ZnPb₄S₂Te₃ (space group R3m) by r2SCAN meta-GGA => hole effective mass (harmonic mean over directions) 0.874 m0
Hg₃STe₂ (space group C2) by r2SCAN meta-GGA => electron effective mass m* 0.34 m0
Pb₄HgS₃Se₂ (space group R3m) by r2SCAN meta-GGA (remark: without LO-TO splitting) => highest-frequency Γ mode without LO–TO splitting 231 cm⁻¹
K3VO4 (space group I-42m), -1% biaxial strain in the (001) plane by DFT (PBEsol) (remark: without LO-TO splitting) => highest-frequency Γ mode without LO–TO splitting 817 cm⁻¹